Calculated properties

formula & case & theory & remark & result \\
\hline
SiH$_{3}$N(CH$_{3}$)$_{2}$* dissociation to N(CH$_{3}$)$_{2}$* and SiH$_{3}$* on the Si-terminated CoSi$_{2}$(111) surface at a precoverage of 5.4 Co nm⁻² & lateral cell area: 1.12 nm² & rev-vdW-DF2 & - & N-Si bond length in the transition state (breaking bond) 3.08 Å; absolute value of the transition-state imaginary frequency, frozen slab 185 cm^-1; q$_{Bader}$(ads) at the TS -0.13 e; ZPE correction to the forward barrier -0.08 eV \\
SiBrN(CH$_{3}$)$_{2}$* → N(CH$_{3}$)$_{2}$* + SiBr* on the Mo/Si-terminated tetragonal MoSi$_{2}$(110) surface & - & rev-vdW-DF2 & - & N-Si bond length in the transition state (breaking bond) 2.66 Å; absolute value of the transition-state imaginary frequency, frozen slab 145 cm^-1; q$_{Bader}$(ads) at the TS -0.64 e; ZPE correction to the forward barrier -0.07 eV \\
the reaction SiH3N(CH3)2* → N(CH3)2* + SiH3* on Ru/Si-terminated CsCl-type RuSi(110) precovered with 4.1 N(CH3)2 per nm² & 0.97 nm² cell & rev-vdW-DF2 & the saddle has no imaginary mode on a rigid slab; the surface itself rearranges; the layer rearranges into a higher form than its reference, and a lower one may exist; further bonds break past the saddle & N-Si bond length in the transition state (breaking bond) 3.02 Å; q$_{Bader}$(ads) at the TS -0.45 e; ZPE correction to the forward barrier -0.01 eV \\